Simulation summary

Crystal; Space group; Case; Functional; Remark; Result
diamond cubic Si; Fd-3m; interstitial N, charge -1, C2 symmetry, local vibrational mode: the highest of 2, an asymmetric Si-N-Si stretch; HSE06 at r2SCAN's lattice; -; harmonic wavenumber for a supercell of 64 lattice sites with single-k-point sampling 1204 1/cm
gas-phase fragmentation reaction [SiF₂(NCO)]⁺ → [NCO]⁺ + SiF₂; -; -; ωB97M-V//ωB97X-D3(BJ); not checked against measurements; dissociation energy at 0 K 6.30 eV